Formula & Case & Method & Result \\
\hline
Pca2₁ Hf0.5Zr0.5O2 with Ca on 6.25% and Ta on 12.5% of the cation sites & zero stress, single Hf13Zr13Ta4Ca2O64 SQS, lowest-energy unconstrained switching path found, 32 f.u. reversed & r2SCAN+rVV10 & volume per cation site (TS) 33.61 Å³; calculated band gap (at the transition state) 4.20 eV \\
layered hexagonal (held flat) ZnO with Al on 4.17% of the cation sites and compensating vacancies on 2.08% of the cation sites & stress-free, one quasi-random Zn45Al2O48 cell & r2SCAN+rVV10 & cell volume divided by the number of cation sites 22.20 Å³; c/a 1.300 \\
polar Pca2₁ HfO2 containing Sc on 6.25% of cation sites together with compensating O-site vacancies on 1.56% of O sites & (111) thin film, -2% epitaxial strain, one Hf30Sc2O63 SQS supercell, lowest unconstrained path found for ferroelectric switching of 32 f.u. & r2SCAN+rVV10 & volume per cation site (TS) 32.65 Å³; calculated band gap (at the transition state) 3.85 eV \\
wurtzite ZnO doped with Na on 4.17% of cation sites and charge-compensated by vacancies on 2.08% of the O sites & zero stress, single Zn46Na2O47 SQS, lowest-energy unconstrained switching path found, 48 f.u. reversed & r2SCAN+rVV10 & volume per cation site (TS) 24.17 Å³; ratio of lattice constants c/a at the transition state 1.601; calculated band gap (at the transition state) 1.13 eV \\
wurtzite GaN doped with 33.3% Lu on the cation sites & Ga32Lu16N48 SQS (one configuration), (0001) film strained biaxially by -3%, homogeneous +P to -P or reverse switching through the layered hexagonal structure & r2SCAN+rVV10 & volume per cation site (TS) 25.90 Å³; ratio of lattice constants c/a at the transition state 1.731; calculated band gap (at the transition state) 1.72 eV \\
layered hexagonal (held flat) ZnO with Ca on 8.33% of the cation sites & clamped to the wurtzite phase's (0001) plane at 0% biaxial strain, one quasi-random Zn44Ca4O48 cell & r2SCAN+rVV10 & cell volume divided by the number of cation sites 22.49 Å³; c/a 1.484; (σxx + σyy)/2 with z along the plane normal, tensile positive -18.2 GPa \\
antipolar orthorhombic Pbca ZrO2 with a gallium cation fraction of 6.25% and a compensating oxygen-vacancy concentration of 1.56% of O sites & lattice-matched to the polar phase's (001) plane under +1% biaxial strain, own minimum-energy orientation, cation disorder from a single Zr30Ga2O63 SQS & r2SCAN+rVV10 & cell volume divided by the number of cation sites 33.77 Å³; (σxx + σyy)/2 with z along the plane normal, tensile positive 3.5 GPa \\
(Zn, Zr) co-doped layered hexagonal AlN with 8.33% Zn and 8.33% Zr on the cation sites, layers held flat & in-plane cell vectors of the wurtzite phase's (0001) plane scaled by -2% biaxial strain, one special quasi-random Al40Zn4Zr4N48 cell & r2SCAN+rVV10 & cell volume divided by the number of cation sites 19.53 Å³; c/a 1.512; (σxx + σyy)/2 with z along the plane normal, tensile positive -41.4 GPa \\
(Al, Y)-codoped Pbcn HfO2 with 3.12% Al and 3.12% Y on the cation sublattice and 1.56% compensating vacancies on the O sublattice & zero stress, one Hf30AlYO63 special quasirandom structure (SQS) & r2SCAN+rVV10 & cell volume divided by the number of cation sites 36.10 Å³ \\
polar Pca2₁ ZrO2 containing In on 6.25% of cation sites together with compensating O-site vacancies on 1.56% of O sites & lattice-matched to the polar phase's (001) plane under 0% biaxial strain, own minimum-energy orientation, cation disorder from a single Zr30In2O63 SQS & r2SCAN+rVV10 & cell volume divided by the number of cation sites 34.05 Å³; (σxx + σyy)/2 with z along the plane normal, tensile positive 0.0 GPa \\
zinc blende Al0.75Sc0.25N co-doped with 4.17% Mg and 4.17% Si on the cation sites & zero stress, one Al32Sc12Si2Mg2N48 special quasirandom structure (SQS) & r2SCAN+rVV10 & cell volume divided by the number of cation sites 22.68 Å³ \\
antipolar orthorhombic Pbca ZrO2 with a sodium cation fraction of 6.25% and a compensating oxygen-vacancy concentration of 4.69% of O sites & zero stress, one Zr30Na2O61 special quasirandom structure (SQS) & r2SCAN+rVV10 & cell volume divided by the number of cation sites 33.90 Å³ \\